Compound	Case	Functional	Remark	Result
gaseous InMeEt	name: ethyl(methyl)indium	CCSD(T)//ωB97X-D3(BJ)	not checked against measurements	vertical ionization energy 6.66 eV; adiabatic ionization potential 5.77 eV; EA (vertical) 0.89 eV; AEA 1.34 eV; vertical detachment energy (VDE) of the anion 1.54 eV
gaseous LiCp	name: (cyclopentadienyl)lithium	PBE0-D3(BJ)//ωB97X-D3(BJ)	not checked against measurements	vertical ionization energy 8.01 eV; adiabatic ionization potential 7.58 eV
gaseous YH(OMe)2	name: hydridodimethoxoyttrium	PBE0-D3(BJ)//ωB97X-D3(BJ)	not checked against measurements	vertical ionization energy 8.59 eV; ionization energy (adiabatic, cation rearranged) 7.22 eV; EA (vertical) 0.38 eV; AEA 0.61 eV; vertical detachment energy (VDE) of the anion 0.74 eV
gaseous MoH2Cl	name: chlorodihydridomolybdenum	PBE0-D3(BJ)//ωB97X-D3(BJ)	not checked against measurements	vertical ionization energy 8.97 eV; ionization energy (adiabatic, cation rearranged) 8.05 eV; EA (vertical) 1.19 eV; AEA 1.93 eV; vertical detachment energy (VDE) of the anion 2.64 eV
gaseous Al(OH)2	name: dihydroxoaluminium	B2GP-PLYP-D3(BJ)//ωB97X-D3(BJ)	not checked against measurements	vertical ionization energy 8.17 eV; EA (vertical) 1.06 eV; AEA 1.33 eV; vertical detachment energy (VDE) of the anion 1.69 eV
gaseous CrOF4	name: tetrafluorooxochromium	B2GP-PLYP-D3(BJ)//ωB97X-D3(BJ)	not checked against measurements; the double hybrid and the other functionals disagree; spin-contaminated	vertical ionization energy 16.90 eV
gaseous TiCl4(SMe2)	name: tetrachloro(dimethyl sulfide)titanium	ωB97M-V//ωB97X-D3(BJ)	not checked against measurements	vertical ionization energy 9.78 eV; adiabatic ionization energy (cation is a weakly bound complex of fragments) 8.71 eV; EA (vertical) 2.41 eV
gaseous ZnCl2(SMe2)	name: dichloro(dimethyl sulfide)zinc	ωB97M-V//ωB97X-D3(BJ)	not checked against measurements	vertical ionization energy 9.96 eV; adiabatic ionization energy (cation is a weakly bound complex of fragments) 8.96 eV; AEA 0.64 eV; vertical detachment energy (VDE) of the anion 1.84 eV
gaseous SbBr3	name: antimony tribromide	PBE0-D3(BJ)//ωB97X-D3(BJ)	not checked against measurements	vertical ionization energy 9.78 eV; adiabatic ionization potential 9.59 eV; EA (vertical) 0.73 eV; AEA 2.05 eV; vertical detachment energy (VDE) of the anion 3.58 eV
gaseous ZrFCl3	name: trichlorofluorozirconium	ωB97M-V//ωB97X-D3(BJ)	-	vertical ionization energy 12.05 eV
gaseous MgCl(SH)	name: chloro(sulfanyl)magnesium	r2SCAN-D4//ωB97X-D3(BJ)	not checked against measurements	vertical ionization energy 9.66 eV; adiabatic ionization potential 9.52 eV; EA (vertical) 0.44 eV; AEA 1.09 eV; vertical detachment energy (VDE) of the anion 1.79 eV
gaseous POBr	name: bromooxophosphorus	r2SCAN-D4//ωB97X-D3(BJ)	not checked against measurements	vertical ionization energy 10.65 eV; adiabatic ionization potential 10.45 eV; EA (vertical) 1.28 eV; AEA 1.64 eV; vertical detachment energy (VDE) of the anion 1.86 eV